Calculated properties

| formula | symmetry | functional | result |
|---|---|---|---|
| Ca$_{2}$AgUS$_{5}$ | Cmc2$_{1}$ | DFT (r2SCAN) | density-of-states mass of conduction electrons 9.1 mₑ; effective density of states in the conduction band at 300 K 6.9e+20 cm⁻³; energy of the next same-spin conduction band above the lowest conduction band 0.00 eV; effective mass of holes 3.5 mₑ; DOS effective mass m*$_{DOS}$ (holes) 5.6 mₑ; 300 K effective density of valence-band states N$_{V}$ 3.3e+20 cm⁻³ |
| SrCa$_{2}$Si$_{3}$O$_{9}$ | P$\bar{1}$ | DFT (r2SCAN) | density-of-states mass of conduction electrons 0.47 mₑ; effective density of states in the conduction band at 300 K 8e+18 cm⁻³; energy distance from the lowest conduction band to the next 1.44 eV; effective mass of holes 3.2 mₑ; DOS effective mass m*$_{DOS}$ (holes) 8.1 mₑ; 300 K effective density of valence-band states N$_{V}$ 5.8e+20 cm⁻³ |
| CdBeS2 | Pmc21 | DFT (r2SCAN) | density-of-states mass of conduction electrons 0.27 mₑ; effective density of states in the conduction band at 300 K 3.5e+18 cm⁻³; energy distance from the lowest conduction band to the next 0.65 eV; effective mass of holes 0.77 mₑ; DOS effective mass m*$_{DOS}$ (holes) 1.1 mₑ; 300 K effective density of valence-band states N$_{V}$ 3.1e+19 cm⁻³ |
| Ag$_{2}$TcCl$_{4}$F$_{2}$ | C2/m | r2SCAN+rVV10 | density-of-states mass of conduction electrons 9.1 mₑ; effective density of states in the conduction band at 300 K 6.9e+20 cm⁻³; energy of the next same-spin conduction band above the lowest conduction band 0.61 eV; effective mass of holes 4.8 mₑ; DOS effective mass m*$_{DOS}$ (holes) 8.5 mₑ; 300 K effective density of valence-band states N$_{V}$ 6.2e+20 cm⁻³ |